Task: estimate the HSE06 result for interstitial H near the interface of GeO2 on Ge(111) (5.8 Å into the amorphous GeO2 from interface 1, bonded to 1 O at charge +1, bonded to 1 O at charge -1) (remark: one site in one model; the H stays a proton, with its electrons on the stack's own atoms; this method missed its lab check).
Answer: isotropic 73Ge hyperfine splitting constant of the atom bearing the most spin density, in the 0 charge state -663.9 MHz